First-principles data

## Pd$_{2}$Pt$_{2}$CoNi (space group No. 11), 2 + 2 superlattice
DFT (PBEsol) results
mean separation ⟨d⟩ between platinum and its 12 closest neighbors: 2.688 Å
mean separation ⟨d⟩ between palladium and its 12 closest neighbors: 2.706 Å

## Nb$_{2}$NiPt (space group No. 10), 2 + 2 superlattice
DFT (r2SCAN) results
mean separation ⟨d⟩ between platinum and its 12 closest neighbors: 2.804 Å
mean separation ⟨d⟩ between nickel and its 12 closest neighbors: 2.747 Å

## Ta$_{2}$Zn$_{3}$Pt$_{3}$ (space group No. 25), 1 + 1 superlattice
DFT (r2SCAN) results
mean separation ⟨d⟩ between platinum and its 12 closest neighbors: 2.788 Å

## VFe$_{2}$NiPt (space group No. 10), 1 + 1 superlattice
DFT (PBEsol) results
remark: doubtful
mean separation ⟨d⟩ between platinum and its 12 closest neighbors: 2.610 Å
mean separation ⟨d⟩ between nickel and its 12 closest neighbors: 2.550 Å

## RhPtAg (space group P2/c), 2 + 2 superlattice
DFT (r2SCAN) results
mean separation ⟨d⟩ between platinum and its 12 closest neighbors: 2.783 Å
mean separation ⟨d⟩ between rhodium and its 12 closest neighbors: 2.769 Å